Calculations on CuH4Pb (P4/mmm, tetragonal) with MACE-MPA-0 (machine-learned potential) (remark: doubtful: it relaxed to a cell whose proportions differ from the given one's by over 8%) yield a lowest zone-center optical phonon frequency (negative if imaginary) of -42.88 1/cm. With SevenNet-0 (machine-learned potential), we obtain for Pb2SSe (P4/mmm, tetragonal) a lowest zone-center optical phonon frequency (negative if imaginary) of -45.49 1/cm. Calculations on AgCsO (I4/mmm, tetragonal) ((001) plane strained biaxially by +1%) with PBE yield a lowest zone-center optical phonon frequency (negative if imaginary) of 36.23 1/cm. With PBE, we obtain for delta′-niobium(III) nitride a lowest zone-center optical phonon frequency (negative if imaginary) of 166.8 1/cm. With SCAN, we obtain for cubic strontium zirconium trioxide (Pm-3m, cubic) a lowest zone-center optical phonon frequency (negative if imaginary) of -70.66 1/cm. With PBE, we obtain for Al2CoRh (P4/mmm, tetragonal) a lowest zone-center optical phonon frequency (negative if imaginary) of 164.7 1/cm. Calculations on Ge3Si2Sn (I-4m2, tetragonal) ((001) plane strained biaxially by +1.5%) with PBE yield a lowest zone-center optical phonon frequency (negative if imaginary) of 63.13 1/cm. Calculations on Cu3Au-type Ag3Au with PBE yield a lowest zone-center optical phonon frequency (negative if imaginary) of 92.66 1/cm.